Calculated properties

Crystal, System, Functional, Remark, Result
hydroxylated m-HfO₂(001) at a bridging OH coverage of 7.6 nm⁻², "surface O atom (bonded to 2 Hf; accepting an H bond from N; 0.8 Å below the adsorbate-free surface's top heavy atom) beside reacted HfCp(NMe2)3 (turned into C11H24HfN3 (with H from the slab, on Hf and O)), coverage 0.95 per nm²", HSE06 ΔSCF on r2SCAN+rVV10 geometries, "its lab check passed, but had no case like this; other products may be lower", "O 1s core-level binding energy (CLBE, from the surface's pre-adsorption vacuum level, aligned to one measured peak) 534.41 eV; O 1s binding energy shift relative to the substrate peak -0.90 eV"
bare a-Al₂O₃ surface, "surface O atom (bonded to 3 Al; 2.8 Å below the adsorbate-free surface's top heavy atom) beside intact adsorbed pyridine, coverage 0.90 per nm²", r2SCAN ΔSCF on r2SCAN+rVV10 geometries, "one small patch, and a learned potential made the glass; a bond of the surface opens", "O 1s core-level binding energy (CLBE, from the surface's pre-adsorption vacuum level, aligned to one measured peak) 536.41 eV; O 1s binding energy shift relative to the substrate peak -0.46 eV; O 1s BE shift from the substrate line (initial-state part only) -0.41 eV; relaxation contribution to the O 1s chemical shift with respect to the substrate peak -0.05 eV"
"silanol-terminated SiO₂ (α-cristobalite, (101) face) with 4.9 single ≡Si–OH sites per nm²", "surface O atom (bonded to Si, and to P of the adsorbate; 0.1 Å above the adsorbate-free surface's top heavy atom) beside the adsorbed product of the step O-H* + PO(OMe)3 → O-PO(OMe)2* + MeOH, coverage 0.61 per nm²", r2SCAN ΔSCF on r2SCAN+rVV10 geometries, "its lab check passed, but had no case like this; the product may have lower forms", "O 1s core-level binding energy (CLBE, from the surface's pre-adsorption vacuum level, aligned to one measured peak) 538.95 eV; O 1s binding energy shift relative to the substrate peak 0.97 eV; O 1s BE shift from the substrate line (initial-state part only) 0.91 eV; relaxation contribution to the O 1s chemical shift with respect to the substrate peak 0.06 eV"